the reaction AlCpI2* → AlI2* + (Cp)* on Al/Rh-terminated RhAl(110) by harmonic transition-state theory on r2SCAN+rVV10//rev-vdW-DF2 (remark: the same calculation in rev-vdW-DF2 missed its lab check on barriers; a pose with a barely broken bond is lower; close to its periodic image, so may depend on the cell's size; the barrier may be far too high, as the path may not begin at the reactant's lowest pose; only an estimate, as no saddle converged) -> lg(k_rev/s⁻¹) at 300 °C, site-normalised, unit coverages 2.4
an isolated pair of neutral Sc and Hg atoms, lowest electronic state found, head-on collision, by centre-of-mass energy by scalar-relativistic ωB97M-V (remark: not checked against measurements) -> r_min(E = 1 eV) 2.419 Å, r_min(E = 3 eV) 2.116 Å, r_min(E = 10 eV) 1.758 Å, r_min(E = 30 eV) 1.443 Å, r_min(E = 100 eV) 1.129 Å, r_min(E = 300 eV) 0.876 Å
beta-Si3N4, H–P complex (H_i–P_Si), spin magnetic moments of 0 and 1 μB in charge states +2 and +1, respectively, metastable in charge state +1 by r2SCAN (remark: one charge is never the lowest (negative U); the pair isn't bound at some charges; such energies were too low in their lab check) -> optical ionization energy (vertical) for electron detrapping from charge +1 3.41 eV, vertical emission energy for radiative capture of a hole by the defect in charge state +1 1.58 eV
single Sb adatom on monolayer h-BN, unreacted with the surface by r2SCAN+rVV10 (remark: this method missed its lab check) -> binding energy relative to the free atom (positive = bound) 0.17 eV
2-atom Zn cluster on the Ru(0001) surface, lowest-energy flat-lying configuration by r2SCAN+rVV10 (remark: the program warned about an electronic state) -> r_min(Zn-Zn) within the cluster 2.73 Å, shortest adsorbate–Ru(surface) distance 2.52 Å, net atomic charge summed over the cluster, Bader method 0.38 e, cluster net spin magnetic moment from Hirshfeld analysis 0.0 μB, E_adh, frozen free-cluster reference (positive = bound) 4.10 eV
In-Ga-O in the amorphous phase (In:Ga at. ratio 1:5), Ga atom (bonded to 4 O at 1.85 Å), melt-quench model no. 2, without defects by LAK on r2SCAN geometries (remark: such values missed their lab check; a learned potential made the glass) -> gallium-71 quadrupolar coupling C_Q 16.7 MHz
bare Mo(110), reaction AlMe3 → AlMe2* + Me* (AlMe3 = trimethylaluminium), 1.12 nm² cell by RPBE//r2SCAN+rVV10 (remark: not checked against measurements) -> reaction energy before product desorption, relative to the separated reactants -1.15 eV
gaseous InH2(tBu), name: (tert-butyl)dihydridoindium by ωB97M-V without VV10//ωB97X-D3(BJ) (remark: not checked against measurements) -> isotropic static electronic polarizability 13.7 Å^3
8-cation-layer α-Ga2O3(01-12) slab (corundum, R-3c) in vacuum, indexed with a = 5.0 Å, b = 5.0 Å, c = 13.4 Å, coverage of 1 H2O per 27 Å² on each surface by one-shot HSE06 on r2SCAN+rVV10 orbitals and geometries (remark: this method missed its lab check; sensitive to the arrangement of H; the k-mesh can miss a band edge) -> mean bulk-based ionization potential (IP) of the top and bottom surfaces 7.84 eV
(111) slab in vacuum with 5 cation layers cleaved from bulk cubic ZrO2 (space group P-43m), 2 H2O adsorbed on each surface per 45 Å² cell by PBEsol on r2SCAN+rVV10 geometries (remark: not checked against measurements) -> parent-crystal ΔE vs. bulk monoclinic (P21/c) 100.1 meV per cation
gas-phase ion-pair formation e⁻ + WO2(NMe2) → WO2⁻ + NMe2⁺ + e⁻ by r2SCAN-D4//ωB97X-D3(BJ) (remark: not checked against measurements; a ground state's spin is unsure; the ion is taken intact, though it has a lower isomer) -> thermodynamic threshold energy at 0 K 10.77 eV
amorphous Al2O3 surface at a coverage of 7.2 F atoms per nm², surface Al atom (bonded to F and 4 O, and to O of the adsorbate; 1.8 Å below the adsorbate-free surface's top heavy atom) beside intact adsorbed CoCp(CO)2, coverage = 0.90/nm2 by r2SCAN on r2SCAN+rVV10 geometries (remark: one small patch, and a learned potential made the glass; the surface is metastable, as it has a lower form; a bond of the surface opens) -> ground-state Bader charge of Al 2.53 e, final-state Bader charge of Al, including the core-hole charge 2.99 e